{"compound": "HoCuO3 (holmium copper oxide)", "space_group": "Pbcm", "method": "r²SCAN+U with independent particles and r²SCAN+U's gap, where absorption reaches 1 per μm", "remark": "by direct transitions alone, 0.35 eV above the indirect gap", "photon energy at which the absorption coefficient reaches 1 μm⁻¹ [eV]": 1.62}
{"compound": "Be2Si5H10", "space_group": "P-1", "method": "r²SCAN with independent particles and HSE06's gap, where absorption reaches 1 per μm", "remark": "by direct transitions alone, 0.34 eV above the indirect gap", "photon energy at which the absorption coefficient reaches 1 μm⁻¹ [eV]": 3.54}
{"compound": "Ca2FeOsO6", "space_group": "P21/c", "system": "gap: own, wavelength: 589, thickness: 50", "method": "r²SCAN with independent particles and r²SCANh's gap, where absorption reaches 1 per μm", "photon energy at which the absorption coefficient reaches 1 μm⁻¹ [eV]": 2.27}
{"compound": "Tl4MgNb2O8", "space_group": "P-31m", "method": "r²SCAN with independent particles and HSE06's gap, where absorption reaches 1 per μm", "remark": "by direct transitions alone, 0.28 eV above the indirect gap", "photon energy at which the absorption coefficient reaches 1 μm⁻¹ [eV]": 3.48}
{"compound": "Al5Nb3O12 (aluminum niobium oxide)", "space_group": "P63/mmc", "method": "r²SCAN+rVV10 with independent particles and HSE06's gap, where absorption reaches 1 per μm", "remark": "by direct transitions alone, 0.56 eV above the indirect gap", "photon energy at which the absorption coefficient reaches 1 μm⁻¹ [eV]": 2.52}
{"compound": "MgMo2O6 (magnesium molybdenum oxide)", "space_group": "P42/mnm", "method": "an independent-particle absorption spectrum (r²SCAN, shifted to HSE06's gap)", "remark": "by direct transitions alone, 0.24 eV above the indirect gap", "photon energy at which the absorption coefficient reaches 1 μm⁻¹ [eV]": 2.50}
{"compound": "KSbP2S6", "space_group": "P21", "method": "an independent-particle absorption spectrum (r²SCAN+rVV10, shifted to HSE06's gap)", "photon energy at which the absorption coefficient reaches 1 μm⁻¹ [eV]": 3.30, "long-wavelength birefringence in the independent-particle approximation": 0.167, "polarization anisotropy of the absorption onset [eV]": 0.09, "index of refraction n(λ → ∞) at the independent-particle level": 2.45, "IPA optical dielectric constant": 6.00, "calculated absorption onset offset E_onset − Eg [eV]": 0.20}
{"compound": "AgUS3 (silver uranium sulfide)", "space_group": "R3c", "method": "r²SCAN with independent particles and HSE06's gap, where absorption reaches 1 per μm", "photon energy at which the absorption coefficient reaches 1 μm⁻¹ [eV]": 1.24}
{"compound": "Li6Zn2In4Ga8Se12S5", "space_group": "P-3m1", "method": "r²SCAN with independent particles and HSE06's gap, where absorption reaches 1 per μm", "remark": "0.44 eV above the gap", "photon energy at which the absorption coefficient reaches 1 μm⁻¹ [eV]": 1.90}
{"compound": "Ga3Ge2As3H4Cl4", "space_group": "P3m1", "method": "r²SCAN with independent particles and HSE06's gap, where absorption reaches 1 per μm", "photon energy at which the absorption coefficient reaches 1 μm⁻¹ [eV]": 1.64}
{"compound": "Cs6Cd6Te11 (cesium cadmium telluride)", "space_group": "P1", "system": "gap: HSE06, wavelength: 589, thickness: 500", "method": "r²SCAN+rVV10 with independent particles and HSE06's gap, where absorption reaches 1 per μm", "photon energy at which the absorption coefficient reaches 1 μm⁻¹ [eV]": 1.31}
{"compound": "Ge5As4P25", "space_group": "C2", "method": "r²SCAN+rVV10 with independent particles and HSE06's gap, where absorption reaches 1 per μm", "photon energy at which the absorption coefficient reaches 1 μm⁻¹ [eV]": 0.90}